SrAgAuZn in R3m | DFT (r2SCAN) | average Sr Bader charge: 1.42 e | average Ag Bader charge: -0.54 e | average Au Bader charge: -1.08 e | average Zn Bader charge: 0.21 e
Ga2Ni2Ca in No. 139 | DFT (r2SCAN) | average Ca Bader charge: 1.40 e | average Ni Bader charge: -0.44 e | average Ga Bader charge: -0.26 e
MgB2S4O16 in No. 15 | DFT (r2SCAN) | average Mg Bader charge: 1.81 e | average B Bader charge: 2.46 e | average S Bader charge: 4.10 e | average O Bader charge: -1.45 e
AuAg8Te6 in No. 148 | r²SCAN+rVV10 | average Ag Bader charge: 0.11 e | average Au Bader charge: -0.14 e | average Te Bader charge: -0.12 e
PtRh2Mo in No. 40 | DFT (r2SCAN) | average Mo Bader charge: 1.12 e | average Rh Bader charge: -0.25 e | average Pt Bader charge: -0.61 e
MnCa6O8 in No. 225 | r²SCAN+U | average Ca Bader charge: 1.54 e | average Mn Bader charge: 1.95 e | average O Bader charge: -1.40 e
BiGaAu6 in No. 123 | DFT (r2SCAN) | average Au Bader charge: -0.26 e | average Ga Bader charge: 0.85 e | average Bi Bader charge: 0.69 e
Ru2CsO8 in No. 166 | DFT (r2SCAN) | average Cs Bader charge: 0.94 e | average Ru Bader charge: 2.34 e | average O Bader charge: -0.70 e
WTaMnO6 in No. 102 | r²SCAN+U | average Mn Bader charge: 1.61 e | average Ta Bader charge: 3.04 e | average W Bader charge: 2.90 e | average O Bader charge: -1.26 e
La4P2TeSe in P2/m | r²SCAN+rVV10 | average La Bader charge: 1.62 e | average P Bader charge: -1.86 e | average Te Bader charge: -1.34 e | average Se Bader charge: -1.41 e
In3Ir2Sr in No. 63 | DFT (r2SCAN) | average Sr Bader charge: 1.36 e | average Ir Bader charge: -1.19 e | average In Bader charge: 0.34 e
InMg2Y8 in No. 12 | DFT (r2SCAN) | average Y Bader charge: 0.57 e | average Mg Bader charge: -1.09 e | average In Bader charge: -2.35 e